Calculated properties

We ran HSE06 hybrid DFT on a Zr-on-Zn substitution in zincblende ZnS in F-43m and found that its zero phonon line (hole capture at charge +1) is 1.70 eV, its relaxation energy (hole capture at charge +1) is 0.39 eV, its mean phonon energy (hole capture at charge +1) is 37 meV, its lower bound on the Huang Rhys factor (hole capture at charge +1) is 10.5, its classical barrier to nonradiative capture (hole capture at charge +1) is 1.11 eV and its emission peak if radiative (hole capture at charge +1) is 1.32 eV.